DFT results

compound; system; functional; remark; oxygen-17 quadrupolar coupling C_Q [MHz]
low-density amorphous InGaZnO4 (4.75 g/cm³); "O atom (bonded to 2 Ga and 1 Zn; 3.13 Å from the defect) at an O vacancy (charge 0; the missing O was bonded to 2 In and 1 Ga; nearest metals Ga at 1.9 Å, In at 1.9 Å, In at 2.4 Å, Zn at 3.3 Å and Zn at 3.4 Å)"; HSE06 on r2SCAN geometries; "such values missed their lab check; a learned potential made the glass; the structure isn't a minimum in HSE06"; 5.93